Formula  Symmetry  Case  Functional  Remark  Result
InAlP2  P-4m2  Zr on Al's site  DD-RSH-CAM  this method missed its lab check on levels  zero-phonon energy for hole capture at a centre of charge 0 1.54 eV; E_rel (h⁺ capture at q = 0) 0.14 eV; average phonon energy ⟨ħω⟩ for hole trapping at a defect of charge 0 38 meV; lower bound on the Huang–Rhys factor S for hole capture in charge state 0 3.8; classical barrier for nonradiative hole capture in charge state 0 3.39 eV; peak emission energy E_em for hole capture at charge 0 (if radiative) 1.40 eV
AlTiN₂  I4₁/amd  S trapped at a vacancy of Ti, S coordinated to 2 N, one Al atom shifted from its own site onto the Ti sublattice, vacancy formation energy included, S referenced to S₂ gas and removed Ti to elemental Ti  r2SCAN+rVV10 on rescaled r2SCAN geometries  not checked against measurements  solution energy E_sol excluding zero-point energy 6.36 eV; impurity solution energy after r2SCAN zero-point correction 6.41 eV